When the recoil ejection of W from the surface of (110)-oriented tungsten with 14.2 × 10¹⁴ hydrogen atoms/cm² added to its bare surface (kick along the outward normal to the W atom, which has 10 W-W and 3 W-H bonds to the surface and lies 1.10 Å below the highest atom, 0.85 nm² cell at 0 K, one trajectory after a recoil of 11.39 eV) is calculated with r2SCAN molecular dynamics, the rise of the W (at 170.9 fs) is 3.50 Å, the rise of the W (at 227.29 fs) is 4.00 Å and the rise of the W (at 296.69 fs) is 4.50 Å.